Computed values

Formula  Symmetry  System  Functional  Remark  Result
rock-salt ScS  Fm3̄m, cubic  substitutional N impurity at the S site (N_S), site fraction 1/16  GGA-PBEsol  -  DOS within ~0.4 eV of E_F 0.494 states/eV per atom
Pd1 Pt3 Si4  Pm, monoclinic  neutral Si vacancy (V_Si) (site 1 of 4), 32-atom simulation cell  GGA-PBE  -  DOS within ~0.4 eV of E_F 0.240 states/eV per atom
ZrTaC2  R-3m  -  r²SCAN  -  DOS within ~0.4 eV of E_F 0.266 states/eV per atom
Nb1 Si4 Ti3  Pmmm, orthorhombic  neutral Si on the Ti site (Si_Ti) (site 1 of 3), 32-atom simulation cell  GGA-PBE  -  DOS within ~0.4 eV of E_F 0.564 states/eV per atom
Nb4VC2N3  P-6m2  -  GGA-PBE  -  DOS within ~0.4 eV of E_F 0.485 states/eV per atom
ThCr2Si2-type BaRu₂As₂  -  substitutional Si impurity at the As site (Si_As), x_Si = 3.85%  GGA-PBEsol  -  DOS within ~0.4 eV of E_F 0.396 states/eV per atom
Hf2CO  R-3m  N substituting for C, 14.3% N  GGA-PBEsol  -  DOS within ~0.4 eV of E_F 0.280 states/eV per atom
Pt6CoNiGe4Si4  Cm  -  GGA-PBEsol  -  DOS within ~0.4 eV of E_F 0.296 states/eV per atom
GaAlNAs  Pmm2  -  GGA-PBE  -  DOS within ~0.4 eV of E_F 0.146 states/eV per atom
S2 Te2 Ti1 W1  P6̄m2, hexagonal  -  PBE+D3(BJ)  -  DOS within ~0.4 eV of E_F 0.487 states/eV per atom; degree of spin polarisation around E_F 11.30 %; highest spin magnetic moment among all atomic sites 0.296 Bohr magnetons
ordered Zr₀.₅Ti₀.₅Si₂  Amm2, orthorhombic  neutral Ti on the Zr site (Ti_Zr), 30-atom simulation cell  GGA-PBEsol  -  DOS within ~0.4 eV of E_F 0.296 states/eV per atom
9R Li  R-3m  neutral Li vacancy (site 1 of 2), 48-atom cell  GGA-PBEsol  -  DOS within ~0.4 eV of E_F 0.473 states/eV per atom
Ag1 Fe3  Pm3̄m, cubic  neutral Fe on the Ag site (Fe_Ag), 32-atom simulation cell  r²SCAN  -  DOS within ~0.4 eV of E_F 0.858 states/eV per atom; degree of spin polarisation around E_F -68.21 %; total spin magnetic moment of the cell 72.1 Bohr magnetons; highest spin magnetic moment among all atomic sites 3.009 Bohr magnetons
Pt1 Ru5  Pmmn, orthorhombic  substitutional Ni impurity at the Ru site (Ni_Ru) (next to 1 Pt and 11 Ru), x_Ni = 10%  r²SCAN  -  DOS within ~0.4 eV of E_F 1.012 states/eV per atom
ordered PtS₀.₇₅Se₁.₂₅  P3m1, trigonal  substitutional Fe impurity at the Pt site (Fe_Pt) (site 4 of 4), site fraction 1/12  rev-vdW-DF2  -  DOS within ~0.4 eV of E_F 0.278 states/eV per atom; degree of spin polarisation around E_F -18.64 %; total spin magnetic moment of the cell 0.827 Bohr magnetons; highest spin magnetic moment among all atomic sites 0.764 Bohr magnetons
Al1 Ge3 Ru4  Im3̄m, cubic  -  GGA-PBEsol  doubtful  DOS within ~0.4 eV of E_F 0.334 states/eV per atom